First-principles data

| Compound | Space group | Method | Result |
|---|---|---|---|
| LaMn12C6 | R-3m | r²SCAN | d_NN(Mn–C) 2.03 Å; d_NN(La–C) 3.09 Å |
| Mn2Co3Ga intermetallic | Cmmm | r²SCAN | d_NN(Mn–Co) 2.43 Å; d_NN(Co–Ga) 2.44 Å |
| ZnPt2AuO6 (zinc platinum gold oxide) | Cmmm | r²SCAN | unscreened Drude plasma energy 2.43 eV; lowest of the three principal unscreened plasma energies 1.27 eV; position of the lowest plasmon resonance 1.11 eV; width of the transparent window on the high-energy side of the plasmon 1.13 eV; solar absorptivity of the opaque material 72 %; daylight transmission at 10 nm thickness 69 % |
| Ba4CaZr5O15 (barium calcium zirconium oxide) | P4/mmm | r²SCAN | bulk-to-shear modulus ratio 1.78; longitudinal speed of sound 7.01 km s⁻¹; transverse acoustic velocity 3.98 km s⁻¹; Debye sound velocity v_D 4.42 km s⁻¹; Debye temperature T_D 538 K; minimum lattice thermal conductivity κ_min 1.4 W m-1 K-1 |